{"formula": "pristine Si(100) in the p(2×2) asymmetric-dimer structure", "case": "band of the symmetric C-H stretch of CH3 bonded to Si (3 modes per cell) at the reacting site after the step SiMe3Cl → SiMe3* + Cl*, 1.2 nm² cell", "xc": "PBEsol", "remark": "the product may have lower forms", "intensity-weighted band center in the harmonic approximation [1/cm]": 2937}
{"formula": "hydroxylated m-HfO2(001) with 7.6 bridging OH/nm²", "case": "band of the bend of OH bonded to two Hf (the highest in wavenumber of 3 such; 3 modes per cell) at the reacting site before the step O-H* + HfCl4 → O-HfCl3* + HCl, 1.1 nm² cell", "xc": "rev-vdW-DF2", "remark": "such values missed their lab check in r2SCAN+rVV10", "intensity-weighted band center in the harmonic approximation [1/cm]": 1105}
{"formula": "β-Si3N4(0001) (NH2: 6.0 nm⁻², NH: 6.0 nm⁻²)", "case": "band of the symmetric N-H stretch of weakly hydrogen-bonded NH2 bonded to Si (one mode per cell) at the reacting site after the step N-H* + SiMe3Cl → N-SiMe3* + HCl, 1.5 nm² cell", "xc": "r2SCAN+rVV10", "remark": "such values missed their lab check in r2SCAN+rVV10; the product may have lower forms", "harmonic vibrational wavenumber ν̃ [1/cm]": 3515, "harmonic wavenumber with deuterium substituted for hydrogen [1/cm]": 2541}
{"formula": "gaseous CoOI2", "case": "name: diiodooxocobalt", "xc": "ωB97X-D3(BJ)", "remark": "a ground state's spin is unsure", "harmonic wave number ν̃ of vibration 1 of 6 in order of increasing energy [1/cm]": 90, "harmonic wave number ν̃ of vibration 2 of 6 in order of increasing energy [1/cm]": 94, "harmonic wave number ν̃ of vibration 3 of 6 in order of increasing energy [1/cm]": 103, "harmonic wave number ν̃ of vibration 4 of 6 in order of increasing energy [1/cm]": 176, "harmonic wave number ν̃ of vibration 5 of 6 in order of increasing energy [1/cm]": 214, "harmonic wave number ν̃ of vibration 6 of 6 in order of increasing energy [1/cm]": 838}
{"formula": "ZrSiO4", "sg": "I41/amd", "case": "H interstitial defect paired with an O vacancy, charge -1, C1 symmetry, local vibrational mode: the highest of 2", "xc": "r2SCAN", "ω_harm [1/cm]": 1484}
{"formula": "a-SiO2 with 4.1 surface OH sites per nm²", "case": "loss peak (mostly the O-H stretch of hydrogen-bonded OH bonded to Si; the lower in wavenumber of 2 such) in the infrared difference spectrum (after less before, reacting groups only, field normal to the surface, 20 cm-1 line width) of the step O-H* + HfCl4 → O-HfCl3* + HCl, 1.5 nm² cell", "xc": "r2SCAN+rVV10", "remark": "such values missed their lab check in r2SCAN+rVV10; one small patch, and a learned potential made the glass; the product may have lower forms", "harmonic vibrational wavenumber ν̃ [1/cm]": 3514}
{"formula": "otherwise hydrogen-terminated Ge(110) surface", "case": "band of the symmetric Ge-H stretch of GeH3 bonded to Ge (one mode per cell) at the reacting site before the step GeH3* → GeH* + H2(g) (at two bonded surface atoms (Ge-GeH3 and Ge-H)), 1.4 nm² cell", "xc": "rev-vdW-DF2", "harmonic vibrational wavenumber ν̃ [1/cm]": 2030}
{"formula": "gaseous WHF2⁻", "case": "triplet, anion of: difluorohydridotungsten", "xc": "ωB97X-D3(BJ)", "remark": "a ground state's spin is unsure", "harmonic wave number ν̃ of vibration 1 of 6 in order of increasing energy [1/cm]": 76, "harmonic wave number ν̃ of vibration 2 of 6 in order of increasing energy [1/cm]": 133, "harmonic wave number ν̃ of vibration 3 of 6 in order of increasing energy [1/cm]": 550, "harmonic wave number ν̃ of vibration 4 of 6 in order of increasing energy [1/cm]": 567, "harmonic wave number ν̃ of vibration 5 of 6 in order of increasing energy [1/cm]": 649, "harmonic wave number ν̃ of vibration 6 of 6 in order of increasing energy [1/cm]": 1856}
{"formula": "monoclinic ZrO2", "sg": "P21/c", "case": "interstitial H, charge +1, C1 symmetry, local vibrational mode: the 2nd highest of 2, a bend or wag of H across its bond to O", "xc": "HSE06 at r2SCAN's lattice", "ω_harm [1/cm]": 961}
{"formula": "α-Al2O3(0001) (hydroxylated, bridging OH: 15.3 nm⁻²)", "case": "band of the O-H stretch of weakly hydrogen-bonded OH bonded to two Al (mixed with the O-H stretch of hydrogen-bonded OH bonded to two Al; one mode per cell) at the reacting site after the step O-H* + MoF6 → O-MoF5* + HF, 1.4 nm² cell", "xc": "rev-vdW-DF2", "remark": "such values missed their lab check in r2SCAN+rVV10; the product may have lower forms", "harmonic vibrational wavenumber ν̃ [1/cm]": 3660}
{"formula": "beta-Ga2O3", "sg": "C2/m", "case": "Mg substituting for Ga paired with C substituting for O, charge +2, at a 6-fold site of Ga and a 3-fold site of O, C1 symmetry, local vibrational mode: the highest of 2, mainly a stretch of O-C", "xc": "PBEsol at r2SCAN's lattice", "remark": "its lab check passed, but had no case like this", "ω_harm [1/cm]": 1094}
{"formula": "InGaZnO4", "sg": "P2/m", "case": "Si substituting for Ga paired with Al substituting for Ga, Ga and Zn ordered in rows, charge +1, C1 but nearly Cs symmetry, local vibrational mode: the highest of 6, mainly a stretch of O-Si", "xc": "PBEsol at r2SCAN's lattice", "remark": "its lab check passed, but had no case like this", "ω_harm [1/cm]": 871}
{"formula": "hexagonal GaN", "case": "H interstitial defect paired with P substituting for N, charge -1, Cs symmetry, local vibrational mode: the 2nd highest of 3", "xc": "HSE06 at r2SCAN's lattice", "ω_harm [1/cm]": 1375}
{"formula": "H/Si0.5Ge0.5(100)-(2×1) with two H per dimer (one on each atom)", "case": "band of the symmetric C-H stretch of CH3 bonded to N (6 modes per cell) at the reacting site after the step Si-H* + Hf(NMe2)4 → Si-Hf(NMe2)3* + HNMe2, 1.2 nm² cell", "xc": "PBEsol", "remark": "one random arrangement of the alloy; the product may have lower forms", "intensity-weighted band center in the harmonic approximation [1/cm]": 2867}
{"formula": "wurtzite ZnO", "case": "H interstitial defect, charge +1, C3v symmetry, local vibrational mode: the highest of 3, mainly a stretch of O-H", "xc": "PBEsol at r2SCAN's lattice", "ω_harm [1/cm]": 3539}
{"formula": "4H-SiC", "sg": "P63mc", "case": "interstitial H, 4H polytype, charge +1, Cs symmetry, local vibrational mode: the 3rd highest of 3, mostly of atoms other than the defect's H, in a phonon gap", "xc": "RPBE at r2SCAN's lattice", "remark": "its lab check passed, but had no case like this", "ω_harm [1/cm]": 664}
{"formula": "gaseous Ag(OH)⁻", "case": "doublet, anion of: hydroxosilver", "xc": "ωB97X-D3(BJ)", "harmonic wave number ν̃ of vibration 1 of 3 in order of increasing energy [1/cm]": 374, "harmonic wave number ν̃ of vibration 2 of 3 in order of increasing energy [1/cm]": 597, "harmonic wave number ν̃ of vibration 3 of 3 in order of increasing energy [1/cm]": 3851}
{"formula": "AlN(10-10) fully covered with Al–NH2 and N–H groups (one adsorbate per top-layer Al or N)", "case": "band of the scissor of NH2 bonded to Al (mixed with the scissor of NH2 bonded to Al and Mo; 5 modes per cell) at the reacting site after the step N-H* + MoO2Cl2 → N-MoO2Cl* + HCl, 0.9 nm² cell", "xc": "r2SCAN+rVV10", "remark": "the product may have lower forms", "intensity-weighted band center in the harmonic approximation [1/cm]": 1569, "harmonic wavenumber with deuterium substituted for hydrogen [1/cm]": 1157}
{"formula": "clean (0001) surface of ruthenium", "case": "band of the C-H stretch of CH2 bonded to C and three Ru (the lower in wavenumber of 2 such; one mode per cell) at the reacting site before the step Et* + H* → C2H6 (earlier: C2H6 dissociates at a bond to H), 1.0 nm² cell", "xc": "PBEsol", "remark": "such values missed their lab check in r2SCAN+rVV10", "harmonic vibrational wavenumber ν̃ [1/cm]": 2094}
{"formula": "gaseous Sn(O)H⁺", "case": "singlet, rearranged, cation of: hydridooxotin", "xc": "ωB97X-D3(BJ)", "harmonic wave number ν̃ of vibration 1 of 4 in order of increasing energy [1/cm]": 72, "harmonic wave number ν̃ of vibration 2 of 4 in order of increasing energy [1/cm]": 88, "harmonic wave number ν̃ of vibration 3 of 4 in order of increasing energy [1/cm]": 778, "harmonic wave number ν̃ of vibration 4 of 4 in order of increasing energy [1/cm]": 3904}
{"formula": "hafnon (HfSiO4)", "case": "H interstitial defect paired with Y substituting for Hf, charge 0, C1 symmetry, local vibrational mode: the highest of 4, mainly a stretch of O-H", "xc": "r2SCAN", "remark": "rough, as the stretch pulls hard on its neighbours", "ω_harm [1/cm]": 3271, "wavenumber ν̃ in the harmonic approximation for ²H on the defect's H site [1/cm]": 2382, "harmonic wavenumber after ¹⁶O → ¹⁸O isotopic substitution of one oxygen atom 0.99 Å from the defect's hydrogen [1/cm]": 3261}
{"formula": "ordered Hf0.5Zr0.5O2", "sg": "Pc", "case": "Ta substituting for Hf paired with C substituting for O, polar orthorhombic phase, Hf and Zr in alternate (001) planes, charge -1, at a 4-fold site of O, C1 symmetry, local vibrational mode: the only one, mainly a stretch of Ta-C", "xc": "RPBE at r2SCAN's lattice", "remark": "its lab check passed, but had no case like this", "ω_harm [1/cm]": 908}
{"formula": "gaseous CuF(OH)⁺", "case": "triplet, cation of: fluoro(hydroxo)copper", "xc": "ωB97X-D3(BJ)", "remark": "a ground state's spin is unsure", "harmonic wave number ν̃ of vibration 1 of 6 in order of increasing energy [1/cm]": 144, "harmonic wave number ν̃ of vibration 2 of 6 in order of increasing energy [1/cm]": 148, "harmonic wave number ν̃ of vibration 3 of 6 in order of increasing energy [1/cm]": 379, "harmonic wave number ν̃ of vibration 4 of 6 in order of increasing energy [1/cm]": 624, "harmonic wave number ν̃ of vibration 5 of 6 in order of increasing energy [1/cm]": 752, "harmonic wave number ν̃ of vibration 6 of 6 in order of increasing energy [1/cm]": 3617}